Computed values

hexagonal BiInCo₄ (space group P6̄m2) (at 3 GPa) was studied in DFT (PBEsol), where its net moment equals 0.56 μB/atom.